First-principles data

| Crystal | Symmetry | System | Theory | Surface energy [J/m²] |
|---|---|---|---|---|
| Pb4SnTeS4(0001) slab | R3m | - | r2SCAN+rVV10 | 0.4 |
| In3SnO6(11-20) slab | R-3 | - | r²SCAN | 0.6 |
| Zr3ZnN(011) slab | Cmcm | - | PBEsol | 1.9 |
| CdInAsTe(01-15) slab | R3m | - | r2SCAN+rVV10 | 0.6 |
| BaSrGdBiO6(1-10) slab | P-1 | - | r2SCAN+rVV10 | 1.2 |
| TlAgTe(010) slab | Pnma | - | r2SCAN+rVV10 | 0.4 |
| AsTe2 | C2/m | (310) surface | r2SCAN+D4 | 0.2 |
| CaSnSe2(111) slab | P4/mmm | - | r²SCAN | 0.4 |
| SmPt2Cu3(21-30) slab | P6/mmm | - | r²SCAN | 1.7 |
| YSi2(010) slab | Cmcm | - | r²SCAN | 0.9 |
| Pb3V2O8(001) slab | P2_1/c | - | r²SCAN | 0.3 |
| TiFeNi14(101) slab | P4/mmm | - | r²SCAN | 2.2 |